Formula, Symmetry, Case, Theory, Remark, Lowest stable net charge [e]
monoclinic HfO2, P21/c, Mg on Hf's site next to interstitial Li, HSE06 hybrid DFT, shallow levels aren't counted, -1